Within r2SCAN+U, CrNpO$_{4}$(OH)$_{2}$ (P$\bar{1}$) is found to have an E_above_hull of 101 meV atom⁻¹ and a theoretical density of 6.12 g/cm3. VCrIrAl (F$\bar{4}$3m) was studied in r2SCAN, where its V-projected spin moment magnitude from a calculation with spin-orbit coupling equals 1.13 μ_B, its Cr-projected spin moment magnitude from a calculation with spin-orbit coupling equals 2.01 μ_B and its net spin moment μ$_{S}$ from a spin-orbit calculation equals 1.00 μB per formula unit. Within r2SCAN+U, Fe$_{2}$As$_{2}$O$_{7}$·2H$_{2}$O (P2$_{1}$/c) is found to have a d$_{NN}$(H–O) of 0.97 Å, a d$_{NN}$(As–O) of 1.66 Å and a d$_{NN}$(Fe–O) of 2.04 Å. CaBi$_{2}$TiO$_{6}$ (R3) was studied in r2SCAN, where its ab-plane effective electron mass equals 2.9 m_e and its electron effective mass along [001] equals 1.8 m_e.